First-principles data

the reaction CHOH* → COH* + H* on Mo(110) was studied in optB88-vdW//rev-vdW-DF2 (remark: the same calculation in rev-vdW-DF2 missed its lab check), where its intrinsic activation energy of the surface step, from the adsorbed reactant equals 0.21 eV.

Within rev-vdW-DF2, the reaction SiH* → H* + Si* on Ru(10-15) (remark: this method missed its lab check) is found to have an intrinsic activation energy of the surface step, from the adsorbed reactant of 0.02 eV.